Ca2SnTe3 [P-3m1] / HISS / mean electron mass 0.24 electron masses
Hf₂B₃ [Cmcm], (100) face, 3.4 Å thick / HSEsol / work function 4.17 eV
ScAg₂Zn [P4mm], neutral V_Sc center, 32-atom supercell, elemental reference states / PET-MAD-S 1.6 (machine-learned potential) / defect formation energy 1.97 eV
VRu₂Zn [Immm] / HSE / calculated band gap 0.00 eV
Fe₃Ni₅ [Cmmm], Zn_Ni center (site 2 of 3), substituted fraction x = 1/20 / EV93 / density of states within about 0.4 eV of the Fermi level 0.781 states/eV per atom / spin polarisation near the Fermi level -58.97 % / net spin moment of the cell 44.51 μB / largest spin moment on one atom 2.792 μB
Zr₂S₃ [C2/m], (010) face, 16.1 Å thick / r²SCAN / density of states within about 0.2 eV of the Fermi level 0.412 states/eV per atom
Y₄Hf₂As₃P₃ [Cm] / BEEF-vdW / density of states within about 0.4 eV of the Fermi level 0.277 states/eV per atom / energy of mixing from Y2HfP3 and Y2HfAs3 in the P-3m1 structure 9.508 meV/atom
In₂TeS, 2D sheet / LDA (remark: doubtful) / ionization potential 5.93 eV